According to r2SCAN, Ag7ZnGa2Sn2 (space group Cmmm) has a 450 nm reflectance of 74 %, a 550 nm reflectance of 74 %, a 633 nm reflectance of 76 % and a 650 nm reflectance of 76 %.

At the r2SCAN level, Co$_{8}$FeS$_{8}$ (space group Fm$\bar{3}$m, #225) shows a 450 nm reflectance of 65 %, a 550 nm reflectance of 64 %, a 633 nm reflectance of 58 % and a 650 nm reflectance of 56 %.

According to r2SCAN, HfPd$_{4}$Zn$_{2}$Sn (space group P4/mmm, #123) has a 450 nm reflectance of 44 %, a 550 nm reflectance of 44 %, a 633 nm reflectance of 44 % and a 650 nm reflectance of 46 %.

At the r2SCAN level, Au$_{3}$Al$_{2}$ (space group Pnma, #62) shows a 450 nm reflectance of 67 %, a 550 nm reflectance of 66 %, a 633 nm reflectance of 70 % and a 650 nm reflectance of 70 %.